Simulation summary

CaZn₃O₄ in P-4m2
functional: LDA
formation enthalpy: -2.01 eV per atom

ZrTiAgIn in P4mm
functional: LDA
remark: doubtful: it includes the strain energy of another functional's geometry
formation enthalpy: -0.19 eV per atom

In₅GaNP₄As in R3
functional: GGA-PBEsol
formation enthalpy: -0.17 eV per atom

Ti3MoSi2 in P4/mmm
functional: r²SCAN+rVV10
remark: doubtful: it includes the strain energy of another functional's geometry
formation enthalpy: -0.48 eV per atom

IrRh₃ in I4/mmm
functional: LDA
formation enthalpy: -0.02 eV per atom

MgPb₂SnSeS₃ in Pm
functional: HSE
formation enthalpy: -0.71 eV per atom

Zr₃RuAl₃Sn₂ in P-62m
functional: MACE-MPA-0 (machine-learned potential)
formation enthalpy: -0.49 eV per atom

CaZn₂GaSi in I4mm
functional: r²SCAN
formation enthalpy: -0.40 eV per atom

CdAlSbSe in R3m
functional: optB88-vdW
formation enthalpy: -0.49 eV per atom

KLaPbF₆ in P3
functional: HSE
formation enthalpy: -3.41 eV per atom

K2Ag2Cd2SeS3 in P1
functional: optB88-vdW
formation enthalpy: -0.84 eV per atom

KInGe₂O₆ in C2/c
functional: PBEsol+D3
remark: doubtful: it includes the strain energy of another functional's geometry
formation enthalpy: -1.75 eV per atom

Li₂GeTe₃ in Imm2
functional: BLYP
formation enthalpy: -0.61 eV per atom

Y2AuCu in P4/mmm
functional: LDA
formation enthalpy: -0.55 eV per atom

ReMoS4 in Amm2
functional: LDA
remark: doubtful: it includes the strain energy of another functional's geometry
formation enthalpy: -0.78 eV per atom

Pd₂CuGa in P4/mmm
functional: LDA
formation enthalpy: -0.48 eV per atom

ScLu₂AlO₆ in C2/m
functional: revTPSS
remark: doubtful: it includes the strain energy of another functional's geometry
formation enthalpy: -3.43 eV per atom

Mg₄PdIn in I422
functional: GGA-PBEsol
formation enthalpy: -0.28 eV per atom

CsRb₂InBr₄ in P2/m
functional: r²SCAN+rVV10
formation enthalpy: -1.81 eV per atom

D019 YMg₃
functional: revTPSS
formation enthalpy: -0.09 eV per atom

HfPbO₄ in Pmmm
functional: LDA
remark: doubtful: it includes the strain energy of another functional's geometry
formation enthalpy: -2.48 eV per atom

ordered In₀.₂Al₀.₈N in Imm2
functional: LDA
remark: doubtful: it includes the strain energy of another functional's geometry
formation enthalpy: -1.42 eV per atom

K₂TiWN₄ in I-4
functional: MACE-MPA-0 (machine-learned potential)
formation enthalpy: -0.86 eV per atom

LuZrF₆ in Fm-3m
functional: LDA
formation enthalpy: -3.82 eV per atom

Ti₂GaP in R-3m
functional: GGA-PBEsol
formation enthalpy: -0.79 eV per atom

Li5Pd in P-62m
functional: revTPSS
formation enthalpy: -0.12 eV per atom

NiPS in P3m1
functional: LDA
formation enthalpy: -0.34 eV per atom

NbPtGa in F-43m
functional: r²SCAN
formation enthalpy: -0.73 eV per atom

LaTi₂Al₄ in I4/mmm
functional: r²SCAN
formation enthalpy: -0.40 eV per atom

Ru₃Rh in Pm-3m
functional: r²SCAN
formation enthalpy: 0.08 eV per atom

Pt₅Zn in C2/m
functional: HSE
formation enthalpy: -0.30 eV per atom

Ba₂TlO₃Br in P4/nmm
functional: r²SCAN+D3(BJ)
formation enthalpy: -2.21 eV per atom